First-principles data

Formula & Case & Functional & Remark & φ$_{Bn}$ at the interface where P points from the electrode into the film [eV] & E$_C$ − E$_F$ at the interface that the polarisation points towards [eV] & Hole barrier height for polarization directed away from the interface [eV] & Hole Schottky barrier height with polarization pointing toward the interface [eV] \\
\hline
short-circuited Ag/PbTiO$_3$/Ag heterostructure (tetragonal P4mm film, all layers (001)-oriented) & 17 cation planes thick, ending in TiO2, fcc Ag strained to fit the film, abrupt single-domain model & PBEsol with a finer k-mesh on r2SCAN+rVV10 geometries & the same calculation in HSE06 missed its lab check; the electrode is strained by up to 5.0%; carriers spilled into the film in r2SCAN+rVV10, so barriers and fields reflect a pinned band edge, not the interface & 0.68 & -0.46 & 0.91 & 2.06 \\